Simulation summary

Crystal  Symmetry  Case  measured  Theory  Remark  Calculated bandgap energy [eV]
Mg3Te2S  Cc  at 1 GPa  -  HISS  -  3.7
monoclinic InTaSe4  P2/c  under uniaxial strain of +1% in the [100] direction  -  DFT (r2SCAN)  -  0.0
Si3Ge2Sn  I-4m2  -  -  revM06  -  1.9
cubic Nb2TiMo  F-43m  -  -  DFT (LDA)  -  0.0
tetragonal ZrV2  I4/mmm  -  ZrV2 (Fd-3m): band gap = 0 eV (a metal, no gap)  SCAN+rVV10  -  0.0
L12 VPt3  -  under uniaxial strain of +1% in the [111] direction  -  hybrid DFT (HSE06)  -  0.0
orthorhombic ScAgZnSn  Pmmm  -  -  hybrid DFT (HSE06)  -  0.0
Ca2RuZn6  P-3m1  -  -  r²SCAN+rVV10+SOC  -  0.0
tetragonal FeCd3Se4  P-42m  -  -  HLE17  -  0.5
RbAgTl2BrCl3  Pm  on the lattice of RbKTl2BrCl3  -  RS-DDH  -  4.7
tetragonal CuAl2AsS2  I-4m2  keeping the CuGa2AsS2 lattice  -  N12  -  1.2
tetragonal ZnMg2  I4/mcm  -  -  DFT (LDA)  -  0.0
NbNi5  F-43m  -  -  hybrid DFT (HSE06)  -  0.0
Ag2HgGeS3Te  Cm  +3% biaxial strain in the (001) plane  -  r²SCAN0  doubtful  1.6
LaPt2GaGe  I4mm  -  -  hybrid DFT (HSE06)  -  0.0
rhombohedral Ga3AlPAs3  R3m  keeping the In3AlPAs3 lattice  -  hybrid DFT (HSE06)  -  0.5